Simulation summary

HSE predicts that monoclinic SrCO3 (C2/m, #12) has a mean distance from the Sr site to its first shell of neighbours of 2.781 Å.